Calculated properties

formula  symmetry  case  method  remark  result  experimental value
(111) diamond cubic elemental silicon surface  #227  15.7 Å film, hydrogen-capped  PBE0@PBE  -  theoretical E_gap 2.15 eV  bulk Si (diamond, Fd-3m): band gap 1.12 eV (300 K)
trigonal ZnCdMgO3  #156  neutral Li interstitial (Li_{i}), 36-atom cell  RPBE  -  theoretical gap between the highest occupied and lowest unoccupied levels 0.000 eV  -
Hf2SSe2Te  P3m1  neutral Te vacancy, under +1.2% of biaxial strain in the (0001) plane (on the ordered crystal's own axes), 24-atom cell, from the pure elements  PBE+D3(BJ)  -  E_f 3.13 eV  -
monoclinic AlIn3N4  #6  Zn at the Al position (Zn_{Al}), 1 in 4  DFT-r2SCAN  -  theoretical largest gap near E_F 0.727 eV; theoretical gap between the highest occupied and lowest unoccupied levels 0.000 eV  -
orthorhombic AlInCdO4  #74  -  DFT-PBE  -  theoretical largest gap near E_F 1.534 eV; theoretical gap between the highest occupied and lowest unoccupied levels 1.534 eV  -
(0001) hexagonal gadolinium trichloride surface  -  6.1 Å film  DFT-r2SCAN  -  EA 4.50 eV  -
TiSiO4  Cmmm  (010) surface, 9.4 Å film  MACE-MPA-0+D3(BJ) (machine-learned potential)  -  specific surface energy 1.35 J/m^2  -
triclinic Si6GeC3Sn2  #1  -  PET-OMat-S (machine-learned potential)  doubtful: the cell and its end members may not have kept one structure  Si3Ge2Sn–Si3C2Sn mixing energy (Cm endmembers as reference) 69.59 meV/atom  -
Ga7AlTe4Se4  -  ultrathin sheet  DFT-PBE  doubtful  EA 3.77 eV  -
(100) tetragonal Al2Ga2InAs5 surface  #119  6.1 Å film  DFT-PBEsol  -  ⟨d_NN⟩ 2.476 Å; slab thickness between the outermost nuclei 4.719 Å; separation of the closest pair of atoms 2.442 Å  -
GeSiO4  C2221  Ga substituting for Ge, 1 in 4  DFT-PBEsol  -  net spin magnetic moment per cell 0.999 Bohr magnetons; maximum atom-resolved spin moment 0.142 Bohr magnetons  -
trigonal GaSc2N3  #164  neutral missing N atom (v_{N}) (next to 3 Ga and 3 Sc), under -0.5% of biaxial strain in the (0001) plane ({111} on the underlying cubic axes), 24-atom cell, from the pure elements  MACE-MPA-0+D3(BJ) (machine-learned potential)  -  E_f 2.99 eV  -
triclinic RhSb2Se8  #2  -  DFT-PBEsol  -  density of states N(E) averaged over approximately E_F ± 0.4 eV 0.352 states/eV per atom  -
(11-20) hexagonal Ga2Ca surface  #194  6.8 Å film  PET-OMat-S (machine-learned potential)  -  specific surface energy 0.76 J/m^2  -
yttrium(III) phosphate  -  (100)-cut slab, about 10 Å thick, with Se for the outermost O  DFT-PBEsol  -  EA 2.74 eV  -
Ta2AsP  Pc  -  DFT (LDA)  doubtful: it includes the strain energy of another functional's geometry  TaAs–TaP mixing energy (I41md endmembers as reference) 17.12 meV/atom  -
(11-20) rhombohedral HgCd4S5 surface  #160  6.3 Å film  DFT (LDA)  -  EA 4.56 eV  -
(110) tetragonal LiInO surface  #123  10.7 Å film  PW91  -  work function Φ 4.09 eV  -
tetragonal ferrous telluride  #129  ultrathin sheet, 3 layers  DFT (LDA)  -  density of states N(E) averaged over approximately E_F ± 0.2 eV 0.801 states/eV per atom; near-E_F spin polarization 8.33 %; maximum atom-resolved spin moment 2.080 Bohr magnetons  -
(010) orthorhombic Ca2BaF6 surface  #71  11.7 Å film  DFT-PBE  -  EA 1.89 eV  -
GeSb2Se4  R3m  sheet, 2 layers  revTPSS  doubtful  work function Φ 4.47 eV  -
monoclinic Sb2SSeI2  #11  neutral missing Se atom (v_{Se}), 24-atom cell, from the pure elements  r²SCAN+D3(BJ)+SOC  doubtful: it includes the strain energy of another functional's geometry  E_f 1.39 eV  -
tetragonal CaSrPCl  #123  -  revPBE+D3(BJ)  doubtful: it includes the strain energy of another functional's geometry  formation energy per atom -1.71 eV/atom  -
hcp elemental ruthenium  #194  substitutional Co (Co_{Ru}), 4.17% Co  DFT-PBE  -  near-E_F spin polarization 0.08 %; net spin magnetic moment per cell 0.272 Bohr magnetons  -